DFT results

monoclinic Sn2Ag2La in C2/m was studied in r2SCAN, where its shortest Ag–Sn bond length equals 2.79 angstrom, its Sn–Sn nearest-neighbor distance equals 2.79 angstrom and its shortest La–Sn bond length equals 3.26 angstrom.
Within HSE06, ZnNiTiO(PO4)2 in Pnma is found to have a max abs(m) in Ni atomic spheres of 1.72 Bohr magnetons.
Within r2SCAN+rVV10, monoclinic Hf2Te3 in P2_1/m is found to have a density of states at the Fermi level with spin-orbit coupling of 0.20 per eV per atom.
NSe2Cl3 in P21/c was studied in r2SCAN+rVV10, where its ΔH_f equals -0.07 eV/atom.
Within r2SCAN, AuScS2 in R3m is found to have a calculated energy gap of 0.87 eV.
Within r2SCAN, hexagonal AlNbTi2B8 in P6/mmm is found to have a CIE L* of 80, a colour parameter a* of 1, a CIELAB yellow-blue coordinate b* of 1 and a chroma (C*_ab) of 1.
L21 Zn2AuAg was studied in r2SCAN, where its 11 component of the elastic stiffness tensor in Voigt notation equals 133 GPa, its 12 component of the elastic stiffness tensor in Voigt notation equals 119 GPa and its 44 component of the elastic stiffness tensor in Voigt notation equals 60.5 GPa.
Within r2SCAN, hexagonal Ni8MgLaB2 in P6/mmm (remark: metallic, and in good metals electrons carry most of the heat) is found to have a ratio of bulk modulus to shear modulus of 2.21, a speed of sound (longitudinal) of 5.89 km s⁻¹, a sound velocity v_T (shear mode) of 3.13 km s⁻¹, a v_m of 3.50 km s⁻¹, a T_D of 454 K and a minimum lattice contribution to the thermal conductivity of 1.3 W/m·K.